DFT results

At the r2SCAN+rVV10 level, the (110) face of Cd5P2I4 [Cm] shows a γ_surf of 0.38 J/m^2.

According to r2SCAN meta-GGA, the (210) face of Nb6IrAl [Pm-3] has a γ_surf of 2.63 J/m^2.